DFT results

According to r2SCAN, AgAsS2 (space group C2/c) has a compression modulus of 45 GPa.
At the r2SCAN level, BaY2Si2S8 (space group Cc) shows a compression modulus of 44 GPa.
According to r²SCAN+rVV10, C6H8N2 (space group P21/c) has a compression modulus of 12 GPa.
At the r2SCAN level, ZrNiIn2 (space group Cmcm) shows a compression modulus of 117 GPa.
At the r2SCAN level, Ti6CoAs2 (space group P-62m) shows a compression modulus of 146 GPa.
According to r2SCAN, RbNaSeO3 (space group P-3m1) has a compression modulus of 35 GPa.
According to r²SCAN+rVV10, LiH2F3 (space group Pnma) has a compression modulus of 37 GPa.
At the r²SCAN+rVV10 level, ZnTa4Te4Se4 (space group F-43m) shows a compression modulus of 68 GPa.